Computed values

With optPBE-vdW, we obtain for MnFePt2Ni4 (Pmm2) a total magnetic moment per atom of 1.22 μ_B/atom.